Simulation summary

According to SevenNet-0 (machine-learned potential), NbCr2RuCN [Pm, No. 6] (remark: doubtful: it relaxed to a cell whose proportions differ from the given one's by over 8%) has a mean atomic volume of 11.4 A^3/atom.
At the PBE level, cubic perovskite CsCaCl3 [Pm-3m] (+1.5% biaxial strain in the (110) plane) shows a lowest zone-center optical phonon frequency (negative if imaginary) of 34.65 cm⁻¹.